First-principles data

With SevenNet-0 (machine-learned potential), we obtain for the V_{Ca}⁰ defect in Ti₂MgCaO₆ [R3, No. 146] (40 atoms per supercell, pure elements as reference) a formation enthalpy of 7.96 eV.

Calculations on a 2D form of ZnTe [R-3m, No. 166] (3 monolayers) with DFT-LDA yield an orientationally averaged effective hole mass (harmonic average) of 0.211 mₑ.

Calculations on the Cr_{Fe} defect in Au₂Pd₅Fe [I4/mmm, No. 139] (substituted fraction x = 1/4) with hybrid DFT (HSE06) (remark: doubtful: it includes the strain energy of another functional's geometry) yield a substitution energy E_sub of -0.50 eV.

Calculations on Al₁₆Rh₇Ti₆ [Fm-3m, No. 225] with DFT (PBEsol) yield a mean density of states in a window of roughly ±0.4 eV centred on E_F of 0.547 states/eV per atom.

With DFT (PBEsol), we obtain for a (110) film of SrTiF6 (about 9 Å thick (on the ordered crystal's own axes)) a VBM depth below vacuum of 7.94 eV.

Calculations on the Ga_{Ge} defect (site 2 of 3) in Ni₆ZrGe₆ [P-31m, No. 162] (substituted fraction x = 1/18) with hybrid DFT (HSE06) yield a mean density of states in a window of roughly ±0.4 eV centred on E_F of 0.432 states/eV per atom.

Calculations on V2Ru [P-3m1] with r²SCAN+D3(BJ) yield an enthalpy of formation of -0.28 eV per atom.

Calculations on the V_{C}⁰ defect in HfTiCN [P4/mmm, No. 123] (simulation box of 32 atoms) with DFT (r2SCAN) yield a mean outward displacement of first-shell atoms from the defect site of 0.105 Å and a largest displacement magnitude among host-lattice atoms of 0.127 Å.